{"compound": "V₂RhAu", "space_group": "P4/mmm, no. 123", "method": "DFT (r2SCAN)", "interband ε_2 at 3 eV": 20, "interband ε_2 at 5 eV": 7.5}
{"compound": "Rb₃Sm₃ZrSe₈", "space_group": "R3̄m, no. 166", "method": "r2SCAN+rVV10", "m_h (∥ ab) [m0]": 0.49, "m*_h,∥c [m0]": 7.3}